Computed values

transition state in the aqueous cleavage of the Ge-H bond of Ge(GeH3)(SiH3)2-H (a cluster model of SiGe) by HF2⁻, 3 further explicit waters, etchant at 1 mol/L, direct path with no adduct; at this point: Ge-F forms, Ge-H breaks and H transfer; ωB97M-V/SMD//B3LYP-D4; Ge–H(leaving group) Wiberg bond index: 0.35; intrinsic atomic orbital (IAO) charge on the Ge center: 0.24 e; q_IAO(leaving H): -0.26 e; Wiberg bond index (WBI) for the incipient Ge–F bond: 0.33